| crystal | symmetry | theory | unit-cell parameter a [angstrom] | cell parameter along the c axis [angstrom] | mass density [g/cm³] | nearest-neighbor distance averaged over all atoms [angstrom] | minimum first-shell coordination distance d_min of In [angstrom] | maximum first-shell In–neighbour separation r_max [angstrom] |
|---|---|---|---|---|---|---|---|---|
| Ga2In | I4/mmm, tetragonal | r²SCAN | 3.141 | 12.60 | 6.791 | 2.951 | 3.141 | 3.163 |